DFT results

Crystal, Case, Theory, Remark, Initial-state Ga 1s binding-energy shift (relative to its element's mean in the defect-free film) [eV], Initial-state Ga 1s binding-energy shift (relative to the same atom without the defect) [eV]
amorphous phase of InGaZnO₄ (3 K/ps quench), "Ga atom (bonded to 5 O; 3.84 Å from the defect) at an O vacancy holding one H (charge +1; as H on metal; the missing O was bonded to 1 In, 1 Ga and 2 Zn; nearest metals Zn at 1.8 Å, In at 2.2 Å, Zn at 2.3 Å, Zn at 3.0 Å and Ga at 3.1 Å)", DFT-r2SCAN, "not checked against measurements; a learned potential made the glass; without the cell's charged background, about 0.2 eV higher per unit of positive charge; with the core hole its sign may differ", -0.16, -0.08